{"compound": "oxygen vacancy with added fluorine near the interface between Si4O5N2 and (001) silicon", "system": "4.7 Å deep in a-Si4O5N2, measured from interface 1", "method": "HSE06", "remark": "one site in one model; not checked against measurements", "binding energy (positive if bound) relative to interstitial F 4.7 Å into the amorphous Si4O5N2 (Fermi level at mid-gap of Si) [eV]": 2.28}